Compound; Symmetry; Method; Result
Sn3Ge8Pb; P3m1; LDA; "Hill-averaged shear modulus GH 36.32 GPa; polycrystalline Young's modulus (Hill) 90.16 GPa; single-crystal elastic constant C11 109.4 GPa; single-crystal elastic constant C12 38.88 GPa; single-crystal elastic constant C13 23.15 GPa; single-crystal elastic constant C33 133.5 GPa"
TaRuPtNi; Pmmm; MACE-MPA-0 (machine-learned potential); "Hill-averaged shear modulus GH 135.8 GPa; polycrystalline Young's modulus (Hill) 350.4 GPa; ν_VRH 0.290; polycrystalline longitudinal elastic wave velocity vl 5.450 km s⁻¹; isotropic aggregate VS 2.962 km s⁻¹; Debye temperature from elastic constants 404.6 K"
MgCu2GeTe4; I-42m; GGA-PBEsol; "Hill-averaged shear modulus GH 19.53 GPa; polycrystalline Young's modulus (Hill) 52.01 GPa; single-crystal elastic constant C11 68.69 GPa; single-crystal elastic constant C12 44.82 GPa; single-crystal elastic constant C13 42.77 GPa; single-crystal elastic constant C33 66.13 GPa"
Cs2Ca2AsP; P4mm; PET-OMAD-S (machine-learned potential); "Hill-averaged shear modulus GH 11.79 GPa; polycrystalline Young's modulus (Hill) 30.14 GPa; single-crystal elastic constant C11 45.46 GPa; single-crystal elastic constant C12 10.18 GPa; single-crystal elastic constant C13 14.41 GPa; single-crystal elastic constant C33 35.39 GPa"